Al1 Nb1 Ta1 W1 in No. 123 (4/4 superlattice) was studied in GGA-PBEsol, where its E_f equals -0.11 eV per atom.